crystal, space group, case, functional, r²SCAN ΔE_ads(C) [eV]
YNiP, P63/mmc, (10-12) surface, r2SCAN, 2.47